| compound | case | method | remark | result |
|---|---|---|---|---|
| amorphous In-Ga-Zn-O (In:Ga:Zn = 1:2:1) | O atom (bonded to 2 In and 1 Ga; 3.63 Å from the defect) at interstitial H (charge -1; as H on metal; nearest metals Zn at 1.7 Å, In at 2.0 Å, In at 2.6 Å, Zn at 3.0 Å and Ga at 3.1 Å) | LAK on r2SCAN geometries | such values missed their lab check; a learned potential made the glass; usually not the lowest form at this charge | ¹⁷O quadrupolar coupling constant C_Q -4.34 MHz |
| amorphous-phase InGaZnO4 | O atom (neighbours Zn at 1.89 Å (which has 4 O), Zn at 1.90 Å (4 O), In at 2.08 Å (5 O); 3.85 Å from the defect) at an O vacancy holding one H (charge -1; as H on metal; the missing O was bonded to 3 In and 1 Ga; nearest metals Ga at 2.0 Å, Ga at 2.2 Å, In at 2.3 Å, In at 2.3 Å and In at 2.9 Å) | HSE06 on r2SCAN geometries | such values missed their lab check; a learned potential made the glass; metals trap two of the electrons, and in HSE06 such forms are almost never as stable as charge +1; includes a lasting rearrangement of the glass | ¹⁷O quadrupolar coupling constant C_Q 5.77 MHz; asymmetry η_Q of the quadrupole coupling tensor 0.38 |